Simulation summary

With r²SCAN+rVV10, we obtain for Ti_5 supported on β-Si3N4 (10-10) with 4.5 NH2 per nm² and 4.5 NH per nm² (lowest-energy 3D or upright configuration) a min. d(Ti–Ti), intracluster of 2.46 Å, a shortest interatomic distance to N in the surface of 2.13 Å, a cluster-projected net spin moment, Hirshfeld scheme of 2.1 μ_B and an adhesion energy relative to the free cluster frozen in its supported geometry (positive = bound) of 4.33 eV.